DFT results

[rev-vdW-DF2] pristine (111) facet of Ag, ordered monolayer of the carboxylic acid C13H23F3O2 (R-COOH → RCOO* + ½ H2, R = 12,12,12-trifluorododecyl), 3.97 × 10¹⁴ molecules/cm², 2 per cell (remark: this kind of calculation missed its lab check; such changes were mostly too negative): work-function modification Δϕ due to the coating = 1.03 eV
[BEEF-vdW on rev-vdW-DF2 geometries] pristine (110) facet of Ta, ordered monolayer of the sulfonic acid C8H18O3S (R-SO3H → RSO3* + ½ H2, R = octyl), 5.21 × 10¹⁴ molecules/cm², 2 per cell (remark: this kind of calculation missed its lab check; such changes were mostly too negative): work-function modification Δϕ due to the coating = -2.59 eV
[r2SCAN+rVV10 on rev-vdW-DF2 geometries] bare RuAl(110), ordered monolayer of the phosphonic acid C7H9O3P (R-PO(OH)2 → RPO3H* + ½ H2, R = benzyl), 3.19 molecules per nm², 2 per cell (remark: this kind of calculation missed its lab check; r2SCAN+rVV10's magnetism here may be an artefact; such changes were mostly too negative): work-function modification Δϕ due to the coating = -1.52 eV
[r2SCAN+rVV10 on rev-vdW-DF2 geometries] hydroxylated wurtzite ZnO(0001), with 5.6 bridging OH per nm², ordered monolayer of the aminosilane C14H16F17NSi (O-H* + R-SiMe2(NMe2) → O-SiMe2R* + HNMe2, R = 1H,1H,2H,2H-perfluorodecyl), 2.22 × 10¹⁴ molecules/cm², 2 per cell (remark: this kind of calculation missed its lab check; the polar slab has an unscreened field; such changes were mostly too negative): work function change upon coating (vacuum level shift, no band bending) = 1.37 eV
[optB88-vdW on rev-vdW-DF2 geometries] pristine (111) facet of Rh, ordered monolayer of the phosphonic acid C11H26NO3P (R-PO(OH)2 → RPO3H* + ½ H2, R = 11-aminoundecyl), 4.6 × 10¹⁴ molecules/cm², 2 per cell (remark: this kind of calculation missed its lab check; such changes were mostly too negative; noisy by about 0.05 eV): work-function modification Δϕ due to the coating = -1.58 eV